First-principles data

According to vdW-DF-cx, Sr₂HfPbO₆ [P4/mmm, tetragonal] has an electron effective mass of 0.21 m_0.

According to PBEsol, a two-dimensional (2D) nanosheet of Bi₃SbTe₆ has an electron effective mass of 0.09 m_0.

According to PBE, GaAlO3 [Cm] (-1% uniaxial strain along [010]) has an electron effective mass of 0.31 m_0.

At the r2SCAN level, MgCdZn₂S₄ [Amm2, orthorhombic] shows an electron effective mass of 0.20 m_0.

At the vdW-DF-C09 level, AlB₃N₃P [Cm, monoclinic] shows an electron effective mass of 0.57 m_0.

According to r2SCAN, PbGeSi₂O₈ [P3, trigonal] has an electron effective mass of 0.87 m_0.

At the PBEsol level, rock salt MgS ((111) plane strained biaxially by +0.75%) shows an electron effective mass of 0.34 m_0.

At the GFN1-xTB (tight binding) level, 3R-WS₂ [R3m, rhombohedral] ((0001)-plane biaxial strain: -2.25%, cell clamped out of plane) shows an electron effective mass of 0.66 m_0.

At the SCAN level, SiO₂ [Pna2₁, orthorhombic] ((001)-plane biaxial strain: +3%, cell clamped out of plane) shows an electron effective mass of 0.56 m_0. When SiO2 (amorphous) is measured, the electron mass is 0.5 m_e (film, tunnelling effective mass, thermally grown thin oxide, Fowler-Nordheim tunnelling).

At the GLLB-SC level, a two-dimensional (2D) nanosheet of InGaSSe (-0.5% in-plane biaxial strain) shows an electron effective mass of 0.25 m_0.

At the LDA level, Na₂CuClBr₂ [P3m1, trigonal] shows an electron effective mass of 0.29 m_0.

At the PBE+D3(BJ) level, ordered Ga₀.₇₅Al₀.₂₅N [Pm, monoclinic] ((001)-plane biaxial strain: -2.25%, cell clamped out of plane) shows an electron effective mass of 0.23 m_0.

According to r2SCAN, cristobalite-type AlPO₄ [I4̄, tetragonal] has an electron effective mass of 0.56 m_0.

At the PBEsol level, Sc₂InGaO₆ [R3, rhombohedral] shows an electron effective mass of 0.42 m_0.

At the PBEsol level, BiNbO₄ [Cmmm, orthorhombic] shows an electron effective mass of 0.53 m_0.

At the r2SCAN level, AgBiO₂ [P4mm, tetragonal] shows an electron effective mass of 1.09 m_0.